Computed values

When Fm-3m Ar(111) on C2/m Zn2V2O7(110), fit 3 is calculated with r²SCAN+rVV10 with HSE06 band edges, the valence-band edge of Ar above that of Zn₂V₂O₇ is -2.77 eV and the conduction-band edge of Ar above that of Zn₂V₂O₇ is 4.19 eV.
When W(110) on LaScO3(100) (orthorhombic perovskite structure) is calculated with r²SCAN+rVV10 with HSE06 band edges, the electron injection barrier is 1.58 eV.
We ran r²SCAN+rVV10 on cubic BP(110) with a cubic Si(110) overlayer and found that its work of separation is 2.73 J m⁻², its smallest cross-interface atomic separation is 1.99 Å and its interfacial dipole shift is -0.475 eV.
We ran r²SCAN+rVV10 with HSE06 band edges on cubic Fe(111) on cubic BAs(111)B, lattice match 2 (remark: this method failed a lab check: a barrier's change between two metals on one substrate) and found that its electron injection barrier is 1.55 eV and its hole injection barrier is 0.207 eV.
When 1L-GaS contacted by ZrN(100) is calculated with r²SCAN+rVV10 (remark: the sheet didn't stay whole), the unrelaxed separation energy per unit area is 1.75 J m⁻², the interfacial separation d_int is 2.76 Å, the work function Φ of the contact is 2.15 eV and the shift of the vacuum level caused by the 2D overlayer is 1.99 eV.
When orthorhombic ZrO₂(110) with a tetragonal NiSi₃P₄(102) overlayer is calculated with r²SCAN+rVV10, the work of separation is 1.87 J m⁻², the smallest cross-interface atomic separation is 1.65 Å and the interfacial dipole shift is 2.57 eV.
When a vertical In2Se3-tet/TeO₂ heterostructure of monolayers is calculated with HSE06 with r²SCAN's spin-orbit shift, the computed E_g(TeO₂) is 3.67 eV and the computed E_g(In₂Se₃-tet) is 1.50 eV.
When cubic SiC₂N₄(100) with a tetragonal BaHI(001) overlayer is calculated with r²SCAN+rVV10, the work of separation is 0.158 J m⁻², the smallest cross-interface atomic separation is 2.84 Å and the interfacial dipole shift is 1.03 eV.
When I41/a BaWO4(001) on Pmc21 AlInN2(100) [wurtzite (11-20)] is calculated with r²SCAN+rVV10 with HSE06 band edges, the valence-band edge of BaWO₄ above that of AlInN₂ is -2.26 eV and the conduction-band edge of BaWO₄ above that of AlInN₂ is 1.44 eV.
When Nb9AuIn (I4mm) is calculated with r²SCAN, the ΔH_f is -0.01 eV per atom.
When cubic Fe(110) on tetragonal BiOCl(001), lattice match 2 is calculated with r²SCAN+rVV10 with HSE06 band edges (remark: this method failed a lab check: a barrier's change between two metals on one substrate), the electron injection barrier is -0.371 eV and the hole injection barrier is 3.73 eV.
We ran r²SCAN+rVV10 on orthorhombic MgSiN₂(010) with an orthorhombic BeAl₂O₄(101) overlayer and found that its work of separation is 2.27 J m⁻², its smallest cross-interface atomic separation is 1.68 Å and its interfacial dipole shift is -0.173 eV.
When a (312) slab of Ti₃P (I4̄) is calculated with r²SCAN, the E_surf is 2.27 J m⁻².
When cubic Si(110) with a tetragonal SnO(001) overlayer, lattice match 3 is calculated with r²SCAN+rVV10, the work of separation is 0.927 J m⁻², the smallest cross-interface atomic separation is 2.60 Å and the interfacial dipole shift is -0.842 eV.
When cubic AuZn(100) with a cubic HfN(100) overlayer is calculated with r²SCAN+rVV10, the work of separation is 2.43 J m⁻², the smallest cross-interface atomic separation is 2.85 Å and the junction contact potential is -2.74 eV.
When the rhombohedral Ga₂O₃(011̄2)/rhombohedral MgTiO₃(011̄2) interface, lattice match 2 is calculated with r²SCAN+rVV10 with HSE06 band edges, the valence-band edge of Ga₂O₃ above that of MgTiO₃ is 0.210 eV and the conduction-band edge of Ga₂O₃ above that of MgTiO₃ is -0.422 eV.
When Cr₇Zn₂Se₃S₆ (P3̄1m) is calculated with r²SCAN+U, the average volume per atom is 17.4 Å³ per atom.
We ran r²SCAN+rVV10 on hexagonal Si₃N₄(101̄0) with a cubic NaCl(110) overlayer, lattice match 2 and found that its work of separation is 0.928 J m⁻², its smallest cross-interface atomic separation is 2.17 Å and its interfacial dipole shift is -1.07 eV.
When the cubic Lu₂O₃(110)/rhombohedral GeTe(112̄0) interface is calculated with r²SCAN+rVV10 with HSE06 band edges, the valence-band edge of Lu₂O₃ above that of GeTe is -3.24 eV and the conduction-band edge of Lu₂O₃ above that of GeTe is 1.78 eV.
When R-3m PdCoO2(01-12) on P6/mmm LaZn5(10-10) is calculated with r²SCAN+rVV10, the work of separation is 2.56 J m⁻², the smallest cross-interface atomic separation is 2.18 Å and the junction contact potential is 1.93 eV.
When I-4 Zr3Te(110) on R-3m B6O(01-12) is calculated with r²SCAN+rVV10 with HSE06 band edges (remark: this method failed a lab check: a barrier's change between two metals on one substrate), the electron injection barrier is 0.687 eV and the hole injection barrier is 2.12 eV.
When P6322 BaAl2O4(0001) on P63/mmc WSe2(0001) is calculated with r²SCAN+rVV10 with HSE06 band edges, the valence-band edge of BaAl₂O₄ above that of WSe₂ is -1.45 eV and the conduction-band edge of BaAl₂O₄ above that of WSe₂ is 2.77 eV.
When rhombohedral Ba₃V₂O₈(011̄2) with a cubic AlAs(110) overlayer is calculated with r²SCAN+rVV10, the work of separation is 1.31 J m⁻², the smallest cross-interface atomic separation is 1.85 Å and the interfacial dipole shift is 2.59 eV.
We ran r²SCAN+rVV10 on cubic Cu(111) with a cubic Pd(111) overlayer, lattice match 2 and found that its work of separation is 3.81 J m⁻², its smallest cross-interface atomic separation is 2.39 Å and its junction contact potential is 0.316 eV.